Computed values

We ran r²SCAN on an O atom (bonded to 1 In, 1 Ga and 1 Zn at 1.82 to 2.11 Å) (the higher in coupling of 2 such) in amorphous InGaZnO4 of low density (5.24 g/cm³) (defect-free, quenched sample 1) (remark: such values missed their lab check; a learned potential made the glass) and found that its ¹⁷O quadrupole coupling constant (C_Q) is 4.73 MHz and its η (EFG) is 0.17.